{"formula": "amorphous form of InGaZnO4", "case": "Ga atom (bonded to 4 O; 3.79 Å from the defect) at an O vacancy holding two H (charge 0; as two H on metals; the missing O was bonded to 1 In, 1 Ga and 1 Zn; nearest metals Ga at 1.9 Å, Zn at 2.3 Å, In at 2.5 Å, Ga at 2.8 Å and Ga at 3.1 Å)", "xc": "LAK on r²SCAN geometries", "remark": "such values missed their lab check; a learned potential made the glass; includes a lasting rearrangement of the glass", "C_Q (e²qQ/h) of ⁷¹Ga [MHz]": 31.3}